At the LDA level, the Zn_Ca^0 defect (site 1 of 2) in orthorhombic Ca3ZnO4 (No. 31) (32 atoms per supercell, pure elements as reference) (remark: doubtful: it includes the strain energy of another functional's geometry) shows a defect formation energy of 3.59 eV.